DFT results

Crystal & Space group & Case & Theory & Remark & Result \\
\hline
SnSiO4 & Cmmm & -4.5% biaxial strain in the (001) plane, other dimensions held & LDA & - & calculated energy gap 3.27 eV \\
LuZrCu2Ga2 & P-6m2 & - & r2SCAN & doubtful: two programs disagree under PBEsol & isotropically averaged Drude plasma energy 3.296 eV; unscreened plasma frequency along c 3.504 eV; ρ_0λ averaged over transport directions 13.19 10⁻¹⁶ Ω m²; out-of-plane (c-axis) ρλ product 9.862 10⁻¹⁶ Ω m² \\
Ba2YAgO4 & P4/mmm & - & HSE06 & - & calculated E_g (direct) 3.303 eV \\
RhSi2 & Fm-3m & - & r2SCAN & doubtful: two programs disagree under PBEsol & resistivity ρ at 300 K 21.2 μΩ-cm \\
Li2SnO3 & Cmmm & +2.4% uniaxial strain along [100] & PBEsol & - & lowest ω_opt(Γ) (< 0 if imaginary) 213.4 cm⁻¹ \\
TaPd2 & Immm & - & r2SCAN & - & λ_ep 0.503; electron MFP at room temperature 7.953 nm \\
BaCaLi2Zn2 & P-3m1 & - & HSE06 & - & electronic density of states near the Fermi level (within about 0.2 eV) 0.673 states/eV per atom \\
PbSn & R-3m & uniaxial strain ∥ [1-100]: -2% & HSE06 & - & volume 38.2 A^3/atom \\
Nb3Si5As & C2 & - & MS1 & - & volume 14.8 A^3/atom \\
WNi4Al3 & I4/mmm & - & r2SCAN & - & volume 12.3 A^3/atom \\
In2GeS & I-42d & - & revPBE0 & - & calculated E_g (direct) 1.182 eV \\
Al4N3As & P3m1 & at 3 GPa & r2SCAN & - & volume 13.1 A^3/atom \\